When Sc<sub>4</sub>BBr<sub>2</sub>Cl<sub>3</sub> in No. 12 is calculated with r2SCAN, the wavelength (dip in reflectance) is 430 nm and the reflectance (dip in reflectance) is 15 %.